[r2SCAN meta-GGA] hexagonal AlCTa2 (space group P6_3/mmc), point defect Cl_i, lowest-energy site, Cl coordinated by 2 Ta and 3 Al: smallest ħω of the three localized Cl modes in a rigid host lattice = 28 meV, intermediate ħω of the three localized Cl modes in a rigid host lattice = 28 meV, highest vibrational mode energy ħω of Cl (host atoms fixed) = 56 meV
[r2SCAN meta-GGA] cubic W (space group Pm-3n), Cl at a vacancy trap site, lowest in energy of the symmetry-distinct W sites, Cl–W coordination number 8: smallest ħω of the three localized Cl modes in a rigid host lattice = 22 meV, intermediate ħω of the three localized Cl modes in a rigid host lattice = 32 meV, highest vibrational mode energy ħω of Cl (host atoms fixed) = 34 meV